formula, space group, system, method, remark, result
rhombohedral AlLaO3, -, "N–Si complex (NO–SiAl), charge 0, C1 symmetry, atom: the defect's Si, with 1 N and 5 O as neighbours", r²SCAN, -, largest wavenumber from the one-atom partial Hessian (rest of the lattice frozen) 511 cm⁻¹; second-highest vibrational wavenumber from the single-atom partial Hessian (all other atoms frozen) 452 cm⁻¹; lowest principal Einstein frequency of the atom with the rest of the lattice held fixed 448 cm⁻¹
cubic InP, No. 216, "H–H complex (H_i–H_i), charge 0, D2d symmetry, atom: one of the defect's two H, with 1 H as neighbours", r²SCAN, -, largest wavenumber from the one-atom partial Hessian (rest of the lattice frozen) 2969 cm⁻¹; second-highest vibrational wavenumber from the single-atom partial Hessian (all other atoms frozen) 647 cm⁻¹; lowest principal Einstein frequency of the atom with the rest of the lattice held fixed 298 cm⁻¹
cubic Sc2O3, No. 206, "Al–vacancy complex (AlSc–VO), charge +2, C1 symmetry, atom: the defect's Al, with 5 O as neighbours", HSE06 at r2SCAN's lattice, the structure may be metastable in r2SCAN, largest wavenumber from the one-atom partial Hessian (rest of the lattice frozen) 463 cm⁻¹
C, No. 227, "B–N complex (BC–NC), charge -1, Cs symmetry, atom: the defect's N, with 2 C and 1 B as neighbours", r²SCAN, -, largest wavenumber from the one-atom partial Hessian (rest of the lattice frozen) 959 cm⁻¹; second-highest vibrational wavenumber from the single-atom partial Hessian (all other atoms frozen) 946 cm⁻¹; lowest principal Einstein frequency of the atom with the rest of the lattice held fixed 735 cm⁻¹
α-Al2O3, -, "Hf–Si complex (HfAl–SiAl), charge 0, C3 symmetry, atom: the defect's Si, with 3 O as neighbours", RPBE at r2SCAN's lattice, -, largest wavenumber from the one-atom partial Hessian (rest of the lattice frozen) 532 cm⁻¹
baddeleyite (ZrO2), -, "N–Si complex (NO–SiZr), charge +2, at a 3-fold site of O, C1 symmetry, atom: the defect's N, with 1 O, 1 Si and 1 Zr as neighbours", r²SCAN, -, largest wavenumber from the one-atom partial Hessian (rest of the lattice frozen) 806 cm⁻¹; second-highest vibrational wavenumber from the single-atom partial Hessian (all other atoms frozen) 656 cm⁻¹; lowest principal Einstein frequency of the atom with the rest of the lattice held fixed 393 cm⁻¹
3C-SiC, -, "C–H complex (C_Si–H_i), 3C polytype, charge +1, C3v symmetry, atom: the defect's H, with 1 C as neighbours", r²SCAN, -, largest wavenumber from the one-atom partial Hessian (rest of the lattice frozen) 2873 cm⁻¹; second-highest vibrational wavenumber from the single-atom partial Hessian (all other atoms frozen) 766 cm⁻¹; lowest principal Einstein frequency of the atom with the rest of the lattice held fixed 763 cm⁻¹
ZrHfO4, No. 7, "F substituting for O (FO), polar orthorhombic phase, Hf and Zr in alternate (001) planes, charge -1, at a 3-fold site of O, C1 symmetry, atom: the defect's F, with 2 Zr, 1 Hf and 4 O as neighbours", HSE06 at r2SCAN's lattice, -, largest wavenumber from the one-atom partial Hessian (rest of the lattice frozen) 426 cm⁻¹
2H-MoS2, -, "C–C complex (CS–CS), 2H polytype, at the measured lattice, charge -1, D3h symmetry, atom: one of the defect's two C, with 1 C and 3 Mo as neighbours", r²SCAN, -, largest wavenumber from the one-atom partial Hessian (rest of the lattice frozen) 653 cm⁻¹; second-highest vibrational wavenumber from the single-atom partial Hessian (all other atoms frozen) 650 cm⁻¹; lowest principal Einstein frequency of the atom with the rest of the lattice held fixed 583 cm⁻¹
wurtzite GaN, P63mc, "P on N's site next to interstitial N, charge -1, C1 symmetry, atom: the defect's P, with 1 N and 3 Ga as neighbours", r²SCAN, -, largest wavenumber from the one-atom partial Hessian (rest of the lattice frozen) 557 cm⁻¹; second-highest vibrational wavenumber from the single-atom partial Hessian (all other atoms frozen) 508 cm⁻¹; lowest principal Einstein frequency of the atom with the rest of the lattice held fixed 270 cm⁻¹
diamond-cubic Ge, -, "Si–F complex (Si_Ge–F_i), at the measured lattice, charge +1, C1 symmetry, atom: the defect's Si, with 1 F and 3 Ge as neighbours", r²SCAN, -, largest wavenumber from the one-atom partial Hessian (rest of the lattice frozen) 446 cm⁻¹; second-highest vibrational wavenumber from the single-atom partial Hessian (all other atoms frozen) 376 cm⁻¹; lowest principal Einstein frequency of the atom with the rest of the lattice held fixed 372 cm⁻¹
2H-WS2, No. 194, "N–vacancy complex (NS–VS), 2H polytype, at the measured lattice, charge +1, C3v symmetry, atom: the defect's N, with 3 W as neighbours", r²SCAN, -, largest wavenumber from the one-atom partial Hessian (rest of the lattice frozen) 732 cm⁻¹; second-highest vibrational wavenumber from the single-atom partial Hessian (all other atoms frozen) 728 cm⁻¹; lowest principal Einstein frequency of the atom with the rest of the lattice held fixed 454 cm⁻¹